Calculated properties

In experiments on SnO2 (P42/mnm), the electron affinity is 4.8 eV.
Q: What does HSE06@PBE give for a (001) slab of cassiterite (tin dioxide) (6.5 Å film)?
A: The CBM depth below vacuum is 6.13 eV.